Calculated properties

Bis(ethylcyclopentadienyl)ruthenium adsorbed on a full inhibitor layer of aniline (bound by aniline → aniline*; 1.3 per nm²) on bare (111) face of iridium (cell footprint 1.59 nm², gas pressure set to 10 Pa) was studied in transition-state theory on optB88-vdW//r2SCAN+rVV10 (remark: not checked against measurements; with estimated vibrations), where its log10(θ) at adsorption-desorption equilibrium for the intact molecule, 250 °C, reactions ignored equals -1.9. Bis(cyclopentadienyl)ruthenium adsorbed on OH-terminated α-cristobalite SiO2(101) (single silanols, 4.9 OH/nm²) (slab cell with a surface area of 1.63 nm²) was studied in transition-state theory on optB88-vdW//r2SCAN+rVV10 (remark: not checked against measurements), where its activation energy for molecular desorption from the Arrhenius equation at 250 °C equals 0.80 eV, its log10 of the molecular desorption rate constant in s⁻¹ at 150 °C equals 6.9, its log10 of the molecular desorption rate constant in s⁻¹ at 250 °C equals 8.8, its log10 of the molecular desorption rate constant in s⁻¹ at 350 °C equals 10.0 and its log10 of the molecular desorption rate constant in s⁻¹ at 450 °C equals 10.9. Within transition-state theory on optB88-vdW//r2SCAN+rVV10, the reaction HfCp(NMe2)3 → C11H22HfN3* + H* (by C-H scission; HfCp(NMe2)3 = (cyclopentadienyl)tris(dimethylamido)hafnium) at a full inhibitor layer of 1-octanethiol (bound by OctSH → C8H17S* + ½ H2; 5.7 per nm²) on bare (0001) face of ruthenium (cell footprint 1.57 nm², gas pressure set to 10 Pa) (remark: not checked against measurements; from a constrained structure, not a true saddle; the final products' energy is unknown; the inhibitors move aside, over an unknown barrier; with estimated vibrations) is found to have a log10 of the net rate per site in s⁻¹ at 150 °C, for this reaction in the absence of competing ones of -94.7, a log10 of the net rate per site in s⁻¹ at 250 °C, for this reaction in the absence of competing ones of -77.9 and a log10 of the net rate per site in s⁻¹ at 350 °C, for this reaction in the absence of competing ones of -66.5. MoO2Cl2 adsorbed on Si0.5Ge0.5(100)-(2×1), with one H on each dimer atom (1.22 nm² cell) was studied in transition-state theory on optB88-vdW//r2SCAN+rVV10 (remark: not checked against measurements; one random arrangement of the alloy), where its log10 of the molecular desorption rate constant in s⁻¹ at 150 °C equals 11.5 and its log10 of the molecular desorption rate constant in s⁻¹ at 250 °C equals 12.5. Within ωB97M-V//r2SCAN+rVV10, bis(cyclopentadienyl)ruthenium adsorbed on bare amorphous HfO2 (1.19 nm² cell) (remark: not checked against measurements; one patch of a glass that a learned potential made) is found to have an adsorption energy for molecular (undissociated) adsorption, negative if favourable of -1.24 eV. The reaction [C6H6N]* + MoCl5 → Cl* + [C6H6N]MoCl4 at a full inhibitor layer of aniline (bound by aniline + OH* → C6H6N* + H2O; 3.3 per nm²) on OH-terminated hexagonal La2O3(0001) at a coverage of 10.0 OH nm⁻² (slab cell with a surface area of 1.20 nm²) was studied in optB88-vdW//r2SCAN+rVV10 (remark: not checked against measurements; other bonds change too; the slab has a lower form; the surface has many forms, and lower ones may exist), where its reaction energy from the separated reactants to the adsorbed products equals -3.14 eV and its overall energy change of reaction from isolated reactants to isolated products equals -1.78 eV. The reaction Hf(MeCp)2Me2 → C14H19Hf* + H* (by C-H scission; Hf(MeCp)2Me2 = dimethylbis(methylcyclopentadienyl)hafnium) on bare (111) face of copper (slab cell with a surface area of 1.48 nm²) was studied in r2SCAN+rVV10, where its transition-state Bader charge of the reacting Cu atom equals 0.14 e, its transition-state Bader charge of the reacting C atom equals -0.41 e and its transition-state Bader charge of the reacting H atom equals -0.04 e. Within transition-state theory on HSE06-D3(BJ)//r2SCAN+rVV10, tetrakis(tert-butoxo)hafnium adsorbed on H-terminated 4H-SiC(0001) (one H per surface Si atom) (cell footprint 1.56 nm², gas pressure set to 10 Pa) (remark: not checked against measurements; on the hexagonally stacked one of this polytype's two terraces) is found to have a log10(θ) at adsorption-desorption equilibrium for the intact molecule, 250 °C, reactions ignored of -7.0.